Simulation summary

* rutile GeO2 (P42/mnm), (100) surface, 6.6 Å film: HSE06@PBE IP 9.80 eV
* HfZrTi2O8 (I-4, no. 82): DFT-LDA calculated E_gap 3.14 eV